NH2/NH-terminated a-Si3N4, reconstructed, then dosed with HF at 5.2 nm⁻², recoil ejection of NH3 from the surface, NH3 launched outward along the normal with 0.5899 eV, all its atoms at one velocity, no covalent anchoring, N sitting 2.21 Å lower than the highest atom, cell area 1.16 nm², 0 K, one run by r²SCAN molecular dynamics (remark: may be off, as the trajectory didn't conserve energy well; a learned potential made the glass) → F_restoring on NH3 at t = 181.3 fs 0.04 eV/Å, F_restoring on NH3 at t = 214.3 fs 0.00 eV/Å